ScSn3 [Cmcm]
functional: r²SCAN
electric field gradient V<sub>zz</sub> at Sc: -0.14 ×10²¹ V/m²
(V<sub>xx</sub> − V<sub>yy</sub>)/V<sub>zz</sub> at the Sc site: 0.59
size of the Sc NMR quadrupolar coupling C<sub>Q</sub>: 0.726 MHz
highest nuclear quadrupole resonance frequency of scandium: 0.150 MHz

Cu2O [Cmcm]
functional: r²SCAN
average Cu Bader charge: 0.57 e
average O Bader charge: -1.13 e